* Pd1 Sr1 Te1 (I4$_{1}$md, No. 109), (110) face, slab thickness = 14.1 Å: PET-OMAD-S (machine-learned potential) E$_{surf}$ 0.57 J m-2
* Cr3 Cu1 Te8 Ti1 (R3m, No. 160): PBEsol+DMFT largest local d moment surviving at long times in the paramagnet 3.320 μ_B, maximum equal-time d-shell moment 3.544 μ_B
* Ga1 Ni2 Y2 (Immm, No. 71), (010) face, slab thickness = 5.3 Å: r²SCAN+rVV10 N(E) within ~0.2 eV of E$_{F}$ 0.940 states/eV per atom
* MnHgSe2 (R-3m), (11-20) surface, 6.7 Å film: r2SCAN meta-GGA mean nearest-neighbour (NN) spacing 2.569 angstrom, film thickness measured between the outermost atomic centers 5.688 angstrom, min. internuclear distance 2.360 angstrom
* Al2 Ga1 V5 (I4/mmm, No. 139), (100) face, slab thickness = 3.7 Å: r2SCAN meta-GGA E$_{vac}$ − E$_{F}$ 4.43 eV
* In4 Pd1 Y5 (P4/mmm, No. 123), (110) face, slab thickness = 7.4 Å: DFT (PBEsol) E$_{vac}$ − E$_{F}$ 3.64 eV
* Co1 Ge1 Zr1 (P4/nmm, No. 129), (001) face, slab thickness = 6.4 Å: r2SCAN meta-GGA total magnetic moment per atom 0.33 Bohr magnetons per atom
* Ge1 Nb1 (P2$_{1}$3, No. 198): HSE06 hybrid DFT (remark: doubtful: it includes the strain energy of another functional's geometry) E$_{form}$ -0.46 eV/atom
* Li2 Nb1 O3 (C2/m, No. 12): r2SCAN meta-GGA direction-averaged hole mass m$_{h}$ (harmonic mean) 1.951 m₀
* Sr2PdCu3Sn4 (P-4m2), neutral Cu vacancy (4-fold site), 30-atom cell, from the pure elements: OFR2 (remark: doubtful: it includes the strain energy of another functional's geometry) formation energy 0.53 eV
* aluminum chloride oxide (Pca2$_{1}$, No. 29): r²SCAN+D3(BJ) E$_{form}$ -2.64 eV/atom; vs measured: AlOCl (orthorhombic): formation enthalpy = -793.3 kJ/mol (298 K)
* N6 Sc1 Y2 Zr3 (C2/m, No. 12), (010) face, slab thickness = 4.9 Å: r2SCAN meta-GGA E$_{vac}$ − E$_{F}$ 2.63 eV
* ordered Mg$_{0.5}$Zn$_{2.5}$Hf$_{2}$ (P4/mmm, No. 123): r2SCAN meta-GGA atomic volume 17.6 Å^3/atom
* scandium sesquitelluride (R-3, No. 148): DFT (PBEsol) (remark: doubtful: the gap is so narrow that the bands may be inverted) direction-averaged hole mass m$_{h}$ (harmonic mean) 0.176 m₀
* Mo1 Se1 Te1 (P6$_{3}$mc, No. 186): GW (G0W0 from HSE06) computed energy gap 1.01 eV
* Ni2 Pt1 Rh1 (P4mm, No. 99), (110) face, slab thickness = 3.8 Å: r2SCAN meta-GGA N(E) within ~0.2 eV of E$_{F}$ 0.976 states/eV per atom, spin polarization near E$_{F}$ -55.21 %, largest local spin magnetic moment μ$_{spin}$ 1.160 μ_B
* Ge1 S7 Ta4 (Cm, No. 8), near configuration: rev-vdW-DF2 N(E) within ~0.4 eV of E$_{F}$ 0.564 states/eV per atom
* Co1 Fe2 Pd3 (P4/mmm, No. 123), (110) face, slab thickness = 5.6 Å: vdW-DF-C09 N(E) within ~0.2 eV of E$_{F}$ 1.317 states/eV per atom, largest local spin magnetic moment μ$_{spin}$ 3.207 μ_B
* silver(II) sulphate (P-1, No. 2), Br replacing S, on 1 of 6 sublattice sites: r²SCAN+rVV10 N(E) within ~0.4 eV of E$_{F}$ 0.321 states/eV per atom
* Ba2CN2BrI (Cm), neutral C-on-Br antisite, 28-atom cell, from the pure elements: r2SCAN meta-GGA formation energy 7.88 eV
* Al6 Cu1 Ti7 (P2/m, No. 10), Mg replacing Ti (site 2 of 4), on 1 of 14 sublattice sites: r²SCAN+SOC (remark: doubtful: it includes the strain energy of another functional's geometry) substitutional energy 0.94 eV
* As1 Li1 Sn1 (R-3m, No. 166), Ge replacing As, 25% Ge-doped: HSE06 hybrid DFT computed gap between the highest occupied and lowest unoccupied levels 0.000 eV
* In1 Pd1 Zr6 (Pm-3, No. 200): r2SCAN meta-GGA length of lattice vector a 5.553 angstrom
* Ag2 Al7 La3 (R-3m, No. 166), Pb replacing Ag, on 1 of 8 sublattice sites: r2SCAN meta-GGA substitutional energy 1.21 eV
* Au2 Nb3 (I4/mmm, No. 139), Mo replacing Au, on 1 of 10 sublattice sites: WC (remark: doubtful: it includes the strain energy of another functional's geometry) substitutional energy 1.41 eV
* Ac2 Br2 Si1, neutral Si antisite on the Br site in a sheet, 35-atom supercell: HISS (remark: doubtful) ionization potential (IP) 3.94 eV
* Ba1 Cd1 O1 S1 (P6$_{3}$mc, No. 186), (11-20) face, slab thickness = 6.3 Å: DFT (PBEsol) ionization potential (IP) 4.66 eV
* Mo4 Nb1 (I4/m, No. 87), Zr replacing Nb, on 1 of 5 sublattice sites: r2SCAN meta-GGA N(E) within ~0.4 eV of E$_{F}$ 0.520 states/eV per atom
* In1 Zr7 (Fm-3m, No. 225), neutral In vacancy, supercell size: 32 atoms, chemical potential limit: In-rich: r2SCAN meta-GGA formation energy 3.64 eV
* BaIn3Bi, (100) film, about 7 Å thick, with Al for the outermost In: SOGGA (remark: doubtful) N(E) within ~0.2 eV of E$_{F}$ 0.728 states/eV per atom
* Nb2 Se2 Te4 W1 (P3m1, No. 156), neutral W antisite on the Te site (site 3 of 4), supercell size: 36 atoms, reference: pure elements: rVV10 formation energy 3.11 eV
* Mg1 Ni1 Si1 (Pnma, No. 62), Co replacing Ni, on 1 of 8 sublattice sites: rMS-RPBEl N(E) within ~0.4 eV of E$_{F}$ 0.356 states/eV per atom